r2SCAN+rVV10 run on a-InGaZnO4 with surface OH (rearranged structure) after OH → F exchange at 5.2 sites/nm², removal of one surface atom as ZnF2(g), 1.16 nm² slab cell (remark: not checked against measurements; an upper bound; one patch of a glass that a learned potential made) finished: energy of removal at the most favourable site found, using surface ligands where any are needed = 4.74 eV
transition-state theory on ωB97M-V//r2SCAN+rVV10 with a CCSD(T) cluster correction run on α-cristobalite SiO2(101) with single silanols (one OH per surface Si) at 4.9 per nm², reaction O-GaEt2* + H2O + H2O → O-GaEt(OH)* + C2H6 + H2O (co-reactant's ligand exchange; following O-H* + GaEt3 → O-GaEt2* + C2H6; the grafted Ga is bonded to one O and one OH of the surface), in-plane supercell area 1.63 nm² (remark: r2SCAN+rVV10 missed its lab check on barriers) finished: common logarithm of the rate constant in s⁻¹ for the adsorbed reactant to cross the barrier at 100 °C = -3.6, common logarithm of the rate constant in s⁻¹ for the adsorbed reactant to cross the barrier at 200 °C = -0.3, common logarithm of the rate constant in s⁻¹ for the adsorbed reactant to cross the barrier at 300 °C = 1.9, common logarithm of the rate constant in s⁻¹ for the adsorbed reactant to cross the barrier at 400 °C = 3.4
r2SCAN+rVV10 run on substrate-free HfO2 film 12 cation layers thick, cut parallel to the (210) plane of the antipolar Pbca crystal, pristine surface, indexed using lattice parameters 10.0, 5.2 and 5.0 Å (remark: not checked against measurements) finished: interlayer spacing between cation layers 1 and 2 (numbered from the surface, averaged over both faces) = 1.274 angstrom, interlayer spacing between cation layers 2 and 3 (numbered from the surface, averaged over both faces) = 2.222 angstrom, interlayer spacing between cation layers 3 and 4 (numbered from the surface, averaged over both faces) = 1.478 angstrom, interlayer spacing between cation layers 4 and 5 (numbered from the surface, averaged over both faces) = 2.087 angstrom, interlayer spacing between cation layers 5 and 6 (numbered from the surface, averaged over both faces) = 1.535 angstrom, interlayer spacing between cation layers 6 and 7 (numbered from the surface, averaged over both faces) = 2.067 angstrom
DFT-r2SCAN run on SiGe (F-43m) with B on 0.926% of the Ge sites (2.2×10²⁰ cm⁻³), ordered alloy, periodic array of neutral dopants, at the undoped r2SCAN lattice, no spin-orbit coupling (remark: the same calculation in HSE06 missed its lab check) finished: calculated energy gap change due to doping, between the band edges of host character = -0.007 eV
rev-vdW-DF2//r2SCAN+rVV10 run on O-precovered Ru(0001) (θ = 0.25 ML, hcp hollows, 2×2 structure), reaction Hf(NMe2)4 → C8H23HfN4* + H* (by C-H scission, on the surface's metal atoms; Hf(NMe2)4 = tetrakis(dimethylamido)hafnium), in-plane cell area 1.01 nm² (remark: r2SCAN+rVV10 missed its lab check on barriers; crowded by its periodic images) finished: surface reaction barrier starting from the adsorbed state = 0.72 eV, TS energy relative to separated reactants = -1.92 eV
DFT-PBEsol run on Si(001)(2×1)-H, band of the symmetric B-H stretch of BH2 bonded to Ge and Si (one mode per cell) at the reacting site after the step BH3(g) + H* → BH2* + H2(g) (at a surface Ge atom next to Si), 2.4 nm² per periodic cell (remark: not checked against measurements; the product may have lower forms; rough, from few k-points) finished: IR band intensity per simulation cell (sum over both field directions parallel to the surface) = 140 km/mol
rev-vdW-DF2 run on the reaction N(CH3)2* + NH3* → HN(CH3)2* + NH2* on Mo(110) (remark: not checked against measurements) finished: reaction energy at infinite separation of the adsorbed species = -0.08 eV
r2SCAN ΔSCF on r2SCAN+rVV10 geometries run on amorphous Al2O3 with 7.2 F per nm², surface Al atom (bonded to F and 4 O, and to F of the adsorbate; 1.7 Å below the adsorbate-free surface's top heavy atom) beside intact adsorbed HF, coverage 0.90 per nm² (remark: its lab check passed, but had no case like this; one small patch, and a learned potential made the glass; the surface is metastable, as it has a lower form; its calibration, in a metal, may not carry over; at best metastable, as a reacted form is lower; a bond of the surface opens) finished: Al 2p3/2 XPS binding energy referred to the vacuum level of the surface before adsorption and calibrated to a single measured peak = 82.13 eV